Calculated properties

amorphous In-Ga-Zn oxide (In:Ga:Zn = 10:1:1), O atom (of those within 4 Å) whose 1s level changes most at an O vacancy holding one H (charge +1)
functional: HSE06 ΔSCF on r2SCAN geometries
remark: not checked against measurements; a learned potential made the glass; some sites aren't minima in HSE06
site-to-site variation (1σ) in the O 1s core-level shift across 21 sites: 0.35 eV

indium zinc oxide (amorphous, 1 In per 2 Zn), O atom (of those within 4 Å) whose 1s level changes most at an O vacancy (charge +2)
functional: r2SCAN ΔSCF
remark: not checked against measurements; a learned potential made the glass; some sites aren't minima in HSE06; some sites include a lasting rearrangement of the glass
site-to-site variation (1σ) in the O 1s core-level shift across 31 sites: 0.35 eV